Simulation summary

When [Au(C₃H₄N₂)(H₂O)₃]³⁺(aq) ⇌ [Au(C₃H₄N₂)(OH)(H₂O)₂]²⁺(aq) + H⁺(aq) (ligand, in any protonation state: imidazole) is calculated with LC-ωPBE-D3(BJ)/SMD//B3LYP-D4 with no outer waters and a literature proton hydration energy (remark: the same calculation in ωB97M-V/SMD missed its lab check; the method's mean absolute error on like measurements is 4.1 log units), the −log₁₀ K_a (T = 25 °C) is -14.0.
When the reaction [Ce(C₂H₃O₂)₂(H₂O)₆]⁺ ⇌ [Ce(C₂H₃O₂)₂(OH)(H₂O)₃] + 2 H₂O + H⁺ in aqueous solution (ligand, in any protonation state: acetate) is calculated with r2SCAN-D4/SMD//B3LYP-D4 with 12 explicit outer waters (remark: the same calculation in ωB97M-V/SMD missed its lab check; the method's mean absolute error on like measurements is 2.6 log units; Ce's f orbital was held fixed, which can move it by several kJ/mol), the −log₁₀ K_a (T = 25 °C) is 8.2.
When the aqueous ionization of [Pb(C₂H₃O₂)(H₂O)₃]⁺ to [Pb(C₂H₃O₂)(OH)(H₂O)] and H⁺ accompanied by H₂O loss (ligand, in any protonation state: acetate) is calculated with r2SCAN-D4/SMD//B3LYP-D4 with no outer waters and a literature proton hydration energy (remark: the same calculation in ωB97M-V/SMD missed its lab check; the method's mean absolute error on like measurements is 4.0 log units), the −log₁₀ K_a (T = 25 °C) is 7.6.
When the aqueous-phase reaction Zr(HPO₄)(H₂PO₄)(OH)(H₂O)₄ → Zr(HPO₄)₂(OH)(H₂O)₂⁻ + 2 H₂O + H⁺ (ligand, in any protonation state: phosphate) is calculated with ωB97M-V/C-PCM//B3LYP-D4 with no outer waters and a literature proton hydration energy (remark: the same calculation in ωB97M-V/SMD missed its lab check), the −log₁₀ K_a (T = 25 °C) is -3.6.